formula; symmetry; case; method; result
(110) intermetallic TaNb4Mo5 surface; P4/mmm; 6.8 Å film; r²SCAN; "avg. NN distance r_NN 2.744 angstrom; film thickness t from the outermost nuclear positions 4.486 angstrom; min. internuclear distance 2.733 angstrom"
(100) AsHgSbSr2 surface; Cmc2_1; 9.2 Å film; HSE06; "avg. NN distance r_NN 2.848 angstrom; film thickness t from the outermost nuclear positions 9.491 angstrom; min. internuclear distance 2.561 angstrom"
SeTe3W2; Pmc2_1; sheet, 2 layers; r2SCAN+rVV10; "avg. NN distance r_NN 2.628 angstrom; thickness between the outermost atoms 10.73 angstrom; average layer-to-layer distance 7.049 angstrom"
(100) intermetallic Ti5PtZn2 surface; I4/mmm; 5.7 Å film; PBEsol; "avg. NN distance r_NN 2.655 angstrom; film thickness t from the outermost nuclear positions 4.005 angstrom; min. internuclear distance 2.582 angstrom"
Hf3NbN4 (hafnium niobium nitride); R-3m; (11-20) surface, 7.9 Å film; r²SCAN; "avg. NN distance r_NN 2.136 angstrom; film thickness t from the outermost nuclear positions 6.545 angstrom; min. internuclear distance 2.061 angstrom"
intermetallic Hf2PtAu; -; (001) film, about 13 Å thick (on the ordered crystal's own axes), with Sc for the outermost Hf; PBEsol; "avg. NN distance r_NN 2.724 angstrom; thickness between the outermost atoms 11.33 angstrom; distance from a substituted site to the nearest host atom in the film 2.683 angstrom"
(110) intermetallic Sc3Ni2Ga surface; P4/mmm; 6.7 Å film; r²SCAN; "avg. NN distance r_NN 2.662 angstrom; film thickness t from the outermost nuclear positions 4.699 angstrom; min. internuclear distance 2.492 angstrom"
Sb4Se5S; -; sheet; PBEsol; "avg. NN distance r_NN 2.654 angstrom; thickness between the outermost atoms 5.935 angstrom; a-axis length 3.951 angstrom; lattice constant b 9.907 angstrom; mean S NN distance 2.456 angstrom; mean Se NN distance 2.709 angstrom"
InSbSe3; Pnma; (100) surface, 5.0 Å film; PBEsol; "avg. NN distance r_NN 2.662 angstrom; film thickness t from the outermost nuclear positions 3.464 angstrom; min. internuclear distance 2.586 angstrom"
SrNiCu2; R3m; (11-20) surface, 6.2 Å film; r²SCAN; "avg. NN distance r_NN 2.474 angstrom; film thickness t from the outermost nuclear positions 4.483 angstrom; min. internuclear distance 2.318 angstrom"
Cr2InCl6; P-31m; (11-20) surface, 6.2 Å film; r²SCAN; "avg. NN distance r_NN 2.387 angstrom; film thickness t from the outermost nuclear positions 5.596 angstrom; min. internuclear distance 2.292 angstrom"
(100) intermetallic Pd2In3 surface; P4/mbm; 10.9 Å film; r²SCAN; "avg. NN distance r_NN 2.704 angstrom; film thickness t from the outermost nuclear positions 9.688 angstrom; min. internuclear distance 2.672 angstrom"
K3LaBr6 (potassium lanthanum bromide); R-3; (11-20) surface, 16.5 Å film; HSE06; "avg. NN distance r_NN 3.017 angstrom; film thickness t from the outermost nuclear positions 15.09 angstrom; min. internuclear distance 2.831 angstrom"
(100) AsGa2In3Sb4 surface; Imm2; 6.7 Å film; r²SCAN; "avg. NN distance r_NN 2.697 angstrom; film thickness t from the outermost nuclear positions 5.194 angstrom; min. internuclear distance 2.641 angstrom"
(110) intermetallic BaPdZn2 surface; Cmcm; 11.8 Å film; r²SCAN; "avg. NN distance r_NN 2.696 angstrom; film thickness t from the outermost nuclear positions 10.08 angstrom; min. internuclear distance 2.519 angstrom"
MgSn2Sb2 (magnesium tin antimonide); Cmc2_1; (100) surface, 7.1 Å film; r²SCAN; "avg. NN distance r_NN 2.884 angstrom; film thickness t from the outermost nuclear positions 5.489 angstrom; min. internuclear distance 2.789 angstrom"
(11-20) intermetallic RuCoNi2 surface; P-6m2; 6.4 Å film; PBEsol; "avg. NN distance r_NN 2.394 angstrom; film thickness t from the outermost nuclear positions 5.021 angstrom; min. internuclear distance 2.312 angstrom"
LaGaSe2 (lanthanum gallium selenide); Cmcm; (110) surface, 8.2 Å film; r²SCAN; "avg. NN distance r_NN 2.678 angstrom; film thickness t from the outermost nuclear positions 7.792 angstrom; min. internuclear distance 2.407 angstrom"
(0001) intermetallic Pd3Ag surface; P6_3/mmc; 6.9 Å film; r²SCAN; "avg. NN distance r_NN 2.778 angstrom; film thickness t from the outermost nuclear positions 4.787 angstrom; min. internuclear distance 2.777 angstrom"
(100) intermetallic MgScHf surface; P4/nmm; 6.3 Å film; r²SCAN; "avg. NN distance r_NN 3.002 angstrom; film thickness t from the outermost nuclear positions 4.768 angstrom; min. internuclear distance 2.924 angstrom"
Ni5Al3; Pbam; (100) surface, 12.4 Å film; r²SCAN; "avg. NN distance r_NN 2.388 angstrom; film thickness t from the outermost nuclear positions 11.45 angstrom; min. internuclear distance 2.340 angstrom"
(001) intermetallic V6W5Mo surface; Immm; 12.9 Å film; r²SCAN; "avg. NN distance r_NN 2.612 angstrom; film thickness t from the outermost nuclear positions 10.78 angstrom; min. internuclear distance 2.568 angstrom"
(100) intermetallic Hf2Au3 surface; P4/nmm; 7.0 Å film; r²SCAN; "avg. NN distance r_NN 2.766 angstrom; film thickness t from the outermost nuclear positions 5.308 angstrom; min. internuclear distance 2.743 angstrom"
Cu7In6; R-3m; (10-11) surface, 8.9 Å film; r²SCAN; "avg. NN distance r_NN 2.589 angstrom; film thickness t from the outermost nuclear positions 8.441 angstrom; min. internuclear distance 2.440 angstrom"